DFT results

With DFT (PBEsol), we obtain for LaZn3Si2 (lanthanum zinc silicide) [P6/mmm, hexagonal] a mass density of 6.137 g cm⁻³, a ⟨dNN⟩ of 2.659 angstrom, an a-axis lattice constant of 5.550 angstrom, a c lattice constant of 3.968 angstrom and an average Zn-site bond length (4 nearest neighbors) of 2.550 angstrom. Calculations on Al2PAs [Cm] (+0.5% uniaxial strain along [100]) with MACE-MPA-0+D3(BJ) (machine-learned potential) yield a V/N of 21.4 Å³/atom. Calculations on In2GaSb3 [C2221] with MACE-MPA-0 (machine-learned potential) yield a V/N of 33.8 Å³/atom. Calculations on ScTaO4 (scandium tantalum oxide) [P-4m2, tetragonal] with DFT (PBEsol) yield a V/N of 10.4 Å³/atom. With MACE-MPA-0 (machine-learned potential), we obtain for Ga3PAs2 [Imm2] a V/N of 22.6 Å³/atom. Calculations on BAlNP [R3m, rhombohedral] with LDA (VWN) yield a calculated smallest valence-to-conduction band gap at the same k-point of 1.613 eV. With MEAM (force field), we obtain for intermetallic MnFe3 [R-3m, rhombohedral] (+1% biaxial strain parallel to (11-20), zero out-of-plane strain) a strain-induced change in total energy of 2.837 meV/atom and a mean in-plane normal stress in the tension-positive convention of 3.728 GPa. Calculations on CuAu-ordered In0.5Ga0.5Sb [P-4m2, tetragonal] with DFT (LDA) yield an a-axis lattice constant of 4.411 angstrom, a c lattice constant of 6.238 angstrom, a mass density of 5.858 g cm⁻³, a ⟨dNN⟩ of 2.672 angstrom, a minimum distance from Ga to its nearest neighbors of 2.643 angstrom and a longest center-to-vertex distance in the Ga coordination polyhedron of 2.643 angstrom.